Simulation summary

Formula, Space group, System, Functional, Remark, CO adsorption energy (RPA) [eV]
RhInSn, No. 69, "(100) slab, sites: 2", "RPA, on RPBE's structures", -, -0.89
ScPt₅Ga₂, No. 123, (001) slab, "RPA, on RPBE's structures", -, -0.03
dinickel boride, No. 140, (101) slab, "RPA, on RPBE's structures", -, -1.31
NiZn₃, No. 194, "(101̄0) slab, sites: 2", "RPA, on RPBE's structures", relaxed again to a volume 8% larger than its try's, -0.63